Simulation summary

* SnSiO4 (space group I41/a, No. 88): PBEsol (remark: doubtful) hole effective mass (harmonic mean over directions) 2.335 m₀
* MnFeNi6 (space group P4/mmm, No. 123), +0.5% biaxial strain parallel to (001): PBEsol calculated energy gap 0.00 eV
* AlGaS3 (space group R32, No. 155): PBEsol hole effective mass (harmonic mean over directions) 0.592 m₀, Voigt–Reuss–Hill shear modulus 43.98 GPa, VRH-averaged elastic modulus E 114.9 GPa, stiffness matrix element C11 169.4 GPa, stiffness matrix element C12 77.09 GPa
* SiGe7 (space group P3m1), -4.5% uniaxial strain along [0001], other dimensions held: Tersoff (force field) E_strained − E_unstrained 25.07 meV atom⁻¹, uniaxial stress (tension positive) -8.241 GPa
* CoNiSi4 (space group R-3m), -2.4% uniaxial strain along [0001], other dimensions held: PBE average DOS within approximately ±0.4 eV of the Fermi level 0.208 states/eV per atom, E_strained − E_unstrained 7.721 meV atom⁻¹, uniaxial stress (tension positive) -8.073 GPa
* Cs2AuCuO2 (space group C2/m, No. 12): PBEsol V/N 27.4 Å³/atom
* CdCo2As2O8 (space group Fddd, No. 70): r2SCAN net spin moment 0.00 μB per atom
* Al3As2Sb (space group I-4m2, No. 119): AM05 stiffness matrix element C13 47.13 GPa, stiffness matrix element C33 94.41 GPa, stiffness matrix element C44 44.80 GPa, Poisson's ratio (Hill) 0.265, Vickers hardness HV from an empirical formula 5.349 GPa, longitudinal acoustic velocity (polycrystalline average) 5.329 km/s
* PtSeTe, sheet, -0.5% biaxial strain in its plane: LDA (VWN) average DOS within approximately ±0.2 eV of the Fermi level 0.310 states/eV per atom
* YBi2 (space group Cmce): PBEsol E_form -0.62 eV per atom
* HfSnO4 (space group P2/c, No. 13): PBE calculated energy gap 3.43 eV
* TiNbMo2 (space group Imm2, No. 44): PBE V/N 16.4 Å³/atom